Calculated properties

We ran transition-state theory on rev-vdW-DF2//r2SCAN+rVV10 on the reaction AlCH3(g) + H* → AlH(CH3)* (insertion in a surface bond) at a surface N atom on H-covered AlN(000-1) (H on three top atoms in four, 1.00 nm² cell) (remark: not checked against measurements) and found that its log10 of the barrier-crossing rate in s⁻¹ per vacant site from the gas phase at 1600 °C and 1 Torr is 4.4, its base-10 logarithm of the forward reaction rate constant (s⁻¹) from the adsorbed complex at 1100 °C is 10.6, its base-10 logarithm of the forward reaction rate constant (s⁻¹) from the adsorbed complex at 1350 °C is 11.0 and its base-10 logarithm of the forward reaction rate constant (s⁻¹) from the adsorbed complex at 1600 °C is 11.3.

When the reaction OH* + N2H4 → NHNH2* + H2O (surface group's replacement) on hydroxylated rutile SnO2(110) (4.7 terminal OH nm⁻², 4.7 bridging OH nm⁻²) (1.29 nm² supercell) is calculated with transition-state theory on rev-vdW-DF2//r2SCAN+rVV10 (remark: not checked against measurements; a spin crossing wasn't calculated; charge probably enters the slab's conduction band, so it's sensitive to the k-mesh and method; sensitive to the slab's thickness), the log10 r (r in s⁻¹ per free site), from the gas phase at 1 Torr and 100 °C is 1.2, the log10 r (r in s⁻¹ per free site), from the gas phase at 1 Torr and 200 °C is 1.4, the log10 r (r in s⁻¹ per free site), from the gas phase at 1 Torr and 300 °C is 1.6, the log10 r (r in s⁻¹ per free site), from the gas phase at 1 Torr and 400 °C is 1.7, the log10 of the surface reaction rate constant in s⁻¹, starting from the adsorbed state, at 100 °C is 4.3 and the log10 of the surface reaction rate constant in s⁻¹, starting from the adsorbed state, at 200 °C is 6.2.

We ran transition-state theory on HSE06-D3(BJ)//r2SCAN+rVV10 on the reaction O-ZnMe* + H → O-Zn* + CH4 (ligand's removal by a hydrogen atom; following O-H* + ZnMe2 → O-ZnMe* + CH4; the grafted Zn is bonded to one O of the surface) on SiO2(101) surface (α-cristobalite) bearing 4.9 OH/nm² as single silanols (1.63 nm² supercell) (remark: not checked against measurements) and found that its log10 r (r in s⁻¹ per free site), from the gas phase at 1 Torr and 100 °C is -2.4, its log10 r (r in s⁻¹ per free site), from the gas phase at 1 Torr and 200 °C is -0.9, its log10 r (r in s⁻¹ per free site), from the gas phase at 1 Torr and 300 °C is 0.2 and its log10 r (r in s⁻¹ per free site), from the gas phase at 1 Torr and 400 °C is 0.9.

When the etch step (*N)2(*NH)SiCl + Cl2(g) → (*N)(*NH)SiCl2 + *NCl (Cl2 breaking the Si-N back bond (to *N)) on β-Si3N4(0001) slab capped with 6.0 NH2/nm² and 6.0 NH/nm² (cell area 1.50 nm²) is calculated with transition-state theory on RPBE//r2SCAN+rVV10 (remark: r2SCAN+rVV10 missed its lab check on barriers; a lower path may exist), the log₁₀ of the barrier-crossing rate (s⁻¹ per free site) from the gas phase at 25 °C and 1 Torr is -64.8, the log₁₀ of the barrier-crossing rate (s⁻¹ per free site) from the gas phase at 250 °C and 1 Torr is -36.3, the log₁₀ of the barrier-crossing rate (s⁻¹ per free site) from the gas phase at 600 °C and 1 Torr is -21.0 and the log10 k (k in s⁻¹, reaction from the adsorbed state, 25 °C) is -55.4.

When the reaction O-H* + BF3 → O-BF2* + HF (first ligand exchange) on hydroxylated α-Al2O3(0001) with 15.3 bridging OH per nm² (cell area 1.37 nm²) is calculated with transition-state theory on RPBE//r2SCAN+rVV10 (remark: r2SCAN+rVV10 missed its lab check on barriers; a higher saddle may lie on the way), the log10 of the barrier-crossing rate in s⁻¹ per vacant site from the gas phase at 300 °C and 1 Torr is -3.9, the log10 of the barrier-crossing rate in s⁻¹ per vacant site from the gas phase at 400 °C and 1 Torr is -3.2, the base-10 logarithm of the forward reaction rate constant (s⁻¹) from the adsorbed complex at 100 °C is -1.5, the base-10 logarithm of the forward reaction rate constant (s⁻¹) from the adsorbed complex at 200 °C is 1.6, the base-10 logarithm of the forward reaction rate constant (s⁻¹) from the adsorbed complex at 300 °C is 3.6 and the base-10 logarithm of the forward reaction rate constant (s⁻¹) from the adsorbed complex at 400 °C is 5.0.

We ran transition-state theory on RPBE//r2SCAN+rVV10 on the etch step (*Ge)SiH3 + HCl(g) → *GeH + SiH3Cl(g) (HCl breaking the last Si-Ge back bond) on (111) surface of germanium with every outermost atom terminated by a single hydrogen atom (cell area 1.25 nm²) (remark: r2SCAN+rVV10 missed its lab check on barriers) and found that its log₁₀ of the barrier-crossing rate (s⁻¹ per free site) from the gas phase at 25 °C and 1 Torr is -24.4, its log₁₀ of the barrier-crossing rate (s⁻¹ per free site) from the gas phase at 250 °C and 1 Torr is -13.0 and its log₁₀ of the barrier-crossing rate (s⁻¹ per free site) from the gas phase at 600 °C and 1 Torr is -6.9.

When the etch step F2(g) → F (on a further Ge) + F (on the site's neighbour Si and a further Ge), with the surface's Si-Ge parted (the first reaction of F2 near the Si-Si back bond of (*Si)2SiF2; once the site has reacted with 1 F2) on Si0.5Ge0.5(100)-(2×1), with one F on each dimer atom (near the site: one Si that starts bonded to Si at 2.33, Ge at 2.39, Ge at 2.39 and Ge at 2.40 Å, 1.22 nm² cell) is calculated with transition-state theory on rev-vdW-DF2//r2SCAN+rVV10 (remark: r2SCAN+rVV10 missed its lab check on barriers; another bond may react more easily; one random arrangement of the alloy), the log₁₀ of the barrier-crossing rate (s⁻¹ per free site) from the gas phase at 25 °C and 1 Torr is 4.2, the log₁₀ of the barrier-crossing rate (s⁻¹ per free site) from the gas phase at 250 °C and 1 Torr is 3.8 and the log₁₀ of the barrier-crossing rate (s⁻¹ per free site) from the gas phase at 600 °C and 1 Torr is 3.7.

When the etch step CH3F(g) → CH3 (on 3 Ta) + F (on 3 Ta) (CH3F breaking its C-F bond) on clean Ta-terminated θ-TaN(0001) (0.89 nm² supercell) is calculated with transition-state theory on rev-vdW-DF2//r2SCAN+rVV10 (remark: not checked against measurements; a structure isn't fully relaxed; its electronic state is in doubt; the surface is metastable, as it has a lower form), the log10 r (r in s⁻¹ per free site) from the gas phase at 1 Torr, 25 °C is 0.7, the log10 r (r in s⁻¹ per free site) from the gas phase at 1 Torr, 250 °C is 1.9, the log10 r (r in s⁻¹ per free site) from the gas phase at 1 Torr, 600 °C is 2.8, the log10 of the surface reaction rate constant in s⁻¹ at 25 °C, from the adsorbed state is 5.3, the log10 of the surface reaction rate constant in s⁻¹ at 250 °C, from the adsorbed state is 8.8 and the log10 of the surface reaction rate constant in s⁻¹ at 600 °C, from the adsorbed state is 10.8.

We ran transition-state theory on rev-vdW-DF2//r2SCAN+rVV10 on the etch step (*C)2CF2 + H(g) → (*C)CHF2 + *C• (H• breaking the C-C back bond; once the site has reacted with 1 F2) on diamond(100)-(2×1), with one F on each dimer atom (1.01 nm² cell) (remark: r2SCAN+rVV10 missed its lab check on barriers; semilocal DFT tends to lower or remove radicals' barriers) and found that its log10 r (r in s⁻¹ per free site) from the gas phase at 1 Torr, 25 °C is -18.1, its log10 r (r in s⁻¹ per free site) from the gas phase at 1 Torr, 250 °C is -8.3 and its log10 r (r in s⁻¹ per free site) from the gas phase at 1 Torr, 600 °C is -3.0.

We ran transition-state theory on HSE06-D3(BJ)//r2SCAN+rVV10 on the reaction H(g) + CH3* → CH4(g) (abstraction by a radical) at a surface Si atom on 3C-SiC(001)-2×1, otherwise covered with H (H adsorbed on a neighbouring Si atom, 1.52 nm² slab cell) (remark: r2SCAN+rVV10 missed its lab check on barriers; a higher saddle may lie on the way) and found that its log10 r (r in s⁻¹ per free site), from the gas phase at 1 Torr and 1100 °C is 2.1, its log10 r (r in s⁻¹ per free site), from the gas phase at 1 Torr and 1350 °C is 2.6 and its log10 r (r in s⁻¹ per free site), from the gas phase at 1 Torr and 1600 °C is 3.0.

We ran transition-state theory on ωB97M-V//r2SCAN+rVV10 on the ligand transfer F* + HI → I* + HF, which hands I to the added Zr atom (originally bonded to 6 F) on β-ZrF4(100) with one added ZrF4 unit (1.54 nm² cell) (remark: r2SCAN+rVV10 missed its lab check on barriers; the products lie above the transition state) and found that its log10 r (r in s⁻¹ per free site) from the gas phase at 1 Torr, 150 °C is -0.5, its log10 r (r in s⁻¹ per free site) from the gas phase at 1 Torr, 250 °C is 0.0, its log10 r (r in s⁻¹ per free site) from the gas phase at 1 Torr, 350 °C is 0.3, its log10 of the surface reaction rate constant in s⁻¹ at 150 °C, from the adsorbed state is 6.7, its log10 of the surface reaction rate constant in s⁻¹ at 250 °C, from the adsorbed state is 7.7 and its log10 of the surface reaction rate constant in s⁻¹ at 350 °C, from the adsorbed state is 8.4.

We ran transition-state theory on r2SCAN+rVV10 on the etch step *AsH + HBr(g) → Br (on 1 In) + *AsH-H (HBr splitting its H-Br bond; once the site has reacted with 1 HBr) on clean (110) facet of In0.5Ga0.5As (cell area 1.46 nm²) (remark: not checked against measurements; a barrierless path may exist; a lower path may exist; the alloy is an ordered stand-in) and found that its log₁₀ of the barrier-crossing rate (s⁻¹ per free site) from the gas phase at 250 °C and 1 Torr is 2.6, its log₁₀ of the barrier-crossing rate (s⁻¹ per free site) from the gas phase at 600 °C and 1 Torr is 2.9, its log10 k (k in s⁻¹, reaction from the adsorbed state, 25 °C) is 0.3, its log10 k (k in s⁻¹, reaction from the adsorbed state, 250 °C) is 5.9 and its log10 k (k in s⁻¹, reaction from the adsorbed state, 600 °C) is 8.9.

We ran transition-state theory on r2SCAN+rVV10 on the reaction Si-H* + BMe3 → Si-BMe2* + CH4 (ligand exchange on a hydrogen-ended surface) on H-terminated Si(100)-(2×1) with one H per dimer atom (cell area 1.18 nm²) (remark: not checked against measurements) and found that its log10 of the barrier-crossing rate in s⁻¹ per vacant site from the gas phase at 100 °C and 1 Torr is -10.8, its log10 of the barrier-crossing rate in s⁻¹ per vacant site from the gas phase at 200 °C and 1 Torr is -8.5, its log10 of the barrier-crossing rate in s⁻¹ per vacant site from the gas phase at 300 °C and 1 Torr is -7.0, its log10 of the barrier-crossing rate in s⁻¹ per vacant site from the gas phase at 400 °C and 1 Torr is -5.9, its base-10 logarithm of the forward reaction rate constant (s⁻¹) from the adsorbed complex at 100 °C is -3.3 and its base-10 logarithm of the forward reaction rate constant (s⁻¹) from the adsorbed complex at 200 °C is -0.3.

When the reaction O-H* + InMe3 → O-InMe2* + CH4 (first ligand exchange) on hydroxylated monoclinic ZrO2(001), with 7.5 bridging OH per nm² (1.07 nm² cell) is calculated with transition-state theory on rev-vdW-DF2//r2SCAN+rVV10 (remark: r2SCAN+rVV10 missed its lab check on barriers), the log10 of the barrier-crossing rate in s⁻¹ per vacant site from the gas phase at 400 °C and 1 Torr is 3.9, the base-10 logarithm of the forward reaction rate constant (s⁻¹) from the adsorbed complex at 100 °C is 9.1, the base-10 logarithm of the forward reaction rate constant (s⁻¹) from the adsorbed complex at 200 °C is 10.1, the base-10 logarithm of the forward reaction rate constant (s⁻¹) from the adsorbed complex at 300 °C is 10.7 and the base-10 logarithm of the forward reaction rate constant (s⁻¹) from the adsorbed complex at 400 °C is 11.1.

We ran transition-state theory on HSE06-D3(BJ)//r2SCAN+rVV10 on the ligand transfer F* + HCl → Cl* + HF, which hands Cl to the added Ga atom (originally bonded to 6 F) on GaF3(01-12) with one added GaF3 unit (2.01 nm² cell) (remark: r2SCAN+rVV10 missed its lab check on barriers; a barrierless path may exist; a surface atom is also pulled from its site; the saddle may be that of another motion) and found that its log10 r (r in s⁻¹ per free site) from the gas phase at 1 Torr, 150 °C is -0.2, its log10 r (r in s⁻¹ per free site) from the gas phase at 1 Torr, 250 °C is 0.4, its log10 r (r in s⁻¹ per free site) from the gas phase at 1 Torr, 350 °C is 0.7, its log10 of the surface reaction rate constant in s⁻¹ at 150 °C, from the adsorbed state is 6.4, its log10 of the surface reaction rate constant in s⁻¹ at 250 °C, from the adsorbed state is 7.4 and its log10 of the surface reaction rate constant in s⁻¹ at 350 °C, from the adsorbed state is 8.1.

We ran transition-state theory on rev-vdW-DF2//r2SCAN+rVV10 on the ligand transfer F* + SiH4 → H* + SiH3F, which hands H to a top Hf atom (originally bonded to 5 F and 3 O) on F-terminated m-HfO2(-111) (18.3 F nm⁻²) (1.31 nm² supercell) (remark: r2SCAN+rVV10 missed its lab check on barriers; the products lie above the transition state; the starting site has a lower form; the surface is metastable, as it has a lower form) and found that its log10 r (r in s⁻¹ per free site) from the gas phase at 1 Torr, 150 °C is -9.4, its log10 r (r in s⁻¹ per free site) from the gas phase at 1 Torr, 250 °C is -7.2, its log10 r (r in s⁻¹ per free site) from the gas phase at 1 Torr, 350 °C is -5.7, its log10 of the surface reaction rate constant in s⁻¹ at 150 °C, from the adsorbed state is -1.8 and its log10 of the surface reaction rate constant in s⁻¹ at 250 °C, from the adsorbed state is 0.6.

We ran transition-state theory on RPBE//r2SCAN+rVV10 on the reaction AsH3(g) + Cl* → AsH2* + HCl(g) (exchange with a surface group; the molecule's H atom bonds to the surface group's Cl atom, and the rest of the molecule stays on the surface) at a surface Ga atom on otherwise clean GaAs(110) surface (H adsorbed on a neighbouring As atom, 1.35 nm² slab cell) (remark: not checked against measurements; the barrier may be largely the molecule's release from another site) and found that its log10 r (r in s⁻¹ per free site), from the gas phase at 1 Torr and 400 °C is -5.6, its log10 r (r in s⁻¹ per free site), from the gas phase at 1 Torr and 550 °C is -4.1 and its log10 r (r in s⁻¹ per free site), from the gas phase at 1 Torr and 700 °C is -3.1.

When the reaction W(CO)6 → W(CO)5* + CO* (dissociative adsorption) on clean aluminum (111) surface (1.10 nm² supercell) is calculated with transition-state theory on rev-vdW-DF2//r2SCAN+rVV10 (remark: r2SCAN+rVV10 missed its lab check on barriers), the log10 r (r in s⁻¹ per free site), from the gas phase at 1 Torr and 100 °C is 0.6, the log10 r (r in s⁻¹ per free site), from the gas phase at 1 Torr and 200 °C is 0.2, the log10 r (r in s⁻¹ per free site), from the gas phase at 1 Torr and 300 °C is 0.0, the log10 r (r in s⁻¹ per free site), from the gas phase at 1 Torr and 400 °C is -0.1, the log10 of the surface reaction rate constant in s⁻¹, starting from the adsorbed state, at 100 °C is 8.6 and the log10 of the surface reaction rate constant in s⁻¹, starting from the adsorbed state, at 200 °C is 9.0.

We ran transition-state theory on r2SCAN+rVV10 on the reaction Ga(CH3)3(g) → Ga(CH3)2* + CH3* (dissociative adsorption) at the two atoms of one dimer (bare As and bare As) on clean InAs(001)-β2(2×4) (the dimer is a top one, 2.96 nm² cell) (remark: this method missed its lab check on barriers) and found that its log10 r (r in s⁻¹ per free site), from the gas phase at 1 Torr and 400 °C is -3.8, its log10 r (r in s⁻¹ per free site), from the gas phase at 1 Torr and 550 °C is -2.9, its log10 r (r in s⁻¹ per free site), from the gas phase at 1 Torr and 700 °C is -2.3, its log10 of the surface reaction rate constant in s⁻¹, starting from the adsorbed state, at 400 °C is 3.7, its log10 of the surface reaction rate constant in s⁻¹, starting from the adsorbed state, at 550 °C is 5.4 and its log10 of the surface reaction rate constant in s⁻¹, starting from the adsorbed state, at 700 °C is 6.6.